Simulation summary

r2SCAN on HSE06 geometries run on monoclinic ZrO2 (P21/c), Cl on O's site next to Ga on Zr's site, charge -1, spin 1/2, on the O site with 3 Zr at a mean 2.09 Å, about C1 symmetry, nucleus: Cl with 1 Ga at 2.34 Å and 2 Zr at 2.51 to 2.54 Å, part of the defect, 2.51 Å from the atom with the most spin (remark: this charge is never the stable one) finished: quadrupole coupling eQVzz/h of ³⁵Cl = -16.5 MHz, net spin on the atom (in its Voronoi cell) = 0.010 electrons
HISS run on Si vacancy near the interface of HfO₂/SiO₂ on Si₀.₇₅Ge₀.₂₅(001) pseudomorphically strained to Si, 7.3 Å into the Si0.75Ge0.25 from interface 4, the lower (001) face of Si0.75Ge0.25 against SiO2, at a site bonded to 1 Ge + 3 Si, Fermi level at the VBM of Si0.75Ge0.25, against Si (remark: one site in one model; a nearby site is lower; a lower state of another sort isn't counted; includes a wider rearrangement of the stack; not converged with the cell's size; not checked against measurements) finished: formation energy (charge -2) = 5.61 eV
ωB97X-D3(BJ) run on transition state of the gas-phase reaction CoCp(CO)2 + SiF(OSiH3)3 → CoF(CO)2 + Si(OSiH3)3(cyclo[CHCHCHCHCH]), singlet path, step 1 of 2; second reactant: a molecular model of a fluoride; surface modeled: silica (remark: another of the model's groups binds in the highest saddle, which may lie too low) finished: Si-C distance (bond that the reaction forms) = 1.96 Å, Si-C Mayer bond order (bond that the reaction forms) = 0.83
r2SCAN+rVV10 run on α-cristobalite SiO₂(101) slab bearing 4.9 single silanols (≡Si-OH) per square nanometer of surface, band of the bend of CH bonded to two C and Hf (the 6th highest in wavenumber of 6 such; 3 modes per cell) at the reacting site before the step O-Hf(C5H5)(NMe2)(OH)* + H2O → O-Hf(C5H5)(OH)2* + HNMe2 (earlier: HfCp(NMe2)3 binds at O-H and loses NMe2 as HNMe2, then H2O replaces the grafted group's NMe2 with OH, releasing HNMe2), cell area 1.6 nm² (remark: such values missed their lab check in r2SCAN+rVV10) finished: harmonic wavenumber (intensity-weighted mean) = 819 cm-1, harmonic wavenumber with D in place of H = 634 cm-1
r2SCAN+rVV10 run on rocksalt-structured GaN with 6.25% of its cation sites taken by Mg and 2.08% by Mo, 0 GPa, Ga₄₄Mg₃MoN₄₈ quasirandom supercell, single configuration finished: effective coordination number of Ga = 5.9, mean bond length of Ga = 2.105 Å, effective coordination number of Mg = 6.0, mean bond length of Mg = 2.175 Å, effective coordination number of Mo = 4.8, mean bond length of Mo = 1.976 Å
r2SCAN+rVV10 run on dimerized Si(100)-(2×1) with one terminal Si-Br bond per dimer atom, etch step (*Si)2(*SiBr)SiBr + F2(g) → (*Si)2SiBrF + *SiBrF (F2 breaking the Si-Si dimer bond), 1.18 nm² surface cell finished: zero-point correction to the adsorption energy before reaction = 0 eV, zero-point correction to the reaction energy (from the separated reactants to the product) = 0.08 eV
HSE06 run on interstitial hydrogen close to the interface of o-Hf₀.₅Zr₀.₅O₂(100) with amorphous SiO₂, on the a-SiO₂ side, 6.4 Å from interface 1, bonds: 1 O at charge +1, 1 Si at charge -1 (remark: one site in one model) finished: net spin moment (charge state +1) = 0.00 μB, length of the H atom's shortest bond, to O (charge state +1) = 0.974 Å, intrinsic atomic orbital (IAO) charge of the H atom (charge state +1) = 0.45 e
r2SCAN with semicore states run on amorphous indium zinc oxide with an atomic In:Zn ratio of 1:3, O atom (bonded to 1 In and 3 Zn at 1.96 to 2.41 Å), quenched structure 6, no defects (remark: such values missed their lab check; a learned potential made the glass) finished: quadrupole coupling C_Q of ¹⁷O = -3.82 MHz
HISS run on an O vacancy with added NH near the interface of Al2SiO5 on GaN(0001), 0.8 Å into the amorphous Al2SiO5 from interface 1, the Ga face, (0001), of GaN against Al2SiO5 (remark: one site in one model; not checked against measurements) finished: binding energy (positive if bound) relative to a free NH radical (charge +1 before and after) = 3.91 eV, binding energy (positive if bound) relative to a free NH radical (charge 0 before and after) = 6.07 eV, binding energy (positive if bound) relative to a free NH radical (Fermi level at the CBM of GaN) = 6.07 eV
r²SCAN run on amorphous In-Ga-Zn-O (In:Ga:Zn = 3:1:1), Ga atom (bonded to 5 O; 3.92 Å from the defect) at interstitial H (charge -1; as H on metal; nearest metals In at 1.8 Å, In at 2.0 Å, Ga at 3.2 Å, Zn at 3.3 Å and Ga at 3.5 Å) (remark: such values missed their lab check; a learned potential made the glass; usually not the lowest form at this charge) finished: quadrupole coupling C_Q of ⁷¹Ga = -20.8 MHz, field-gradient asymmetry η = 0.58
GGA-PBEsol run on perovskite NaTaO3, (111) film at 0% biaxial strain, space group Pnma, pseudocubic axes a ≤ b ≤ c, single domain at 0 K and fixed strain (remark: the same calculation in r2SCAN+rVV10 missed its lab check; functionals give different space groups; the soft mode is very sensitive to the pseudopotentials) finished: lowest principal static permittivity = 139, middle principal static permittivity = 175, highest principal static permittivity = 179
rev-vdW-DF2 run on (0001) face of bare cobalt, ordered monolayer of the phosphonic acid C10H6F17O3P (R-PO(OH)2 → RPO3H* + ½ H2, R = 1H,1H,2H,2H-perfluorodecyl), surface density 3.17 molecules per nm², 1 in each cell (remark: not checked against measurements; uncertain by about 0.2 μB) finished: change in the ferromagnetic slab's spin moment on coating = 0.0 μB per molecule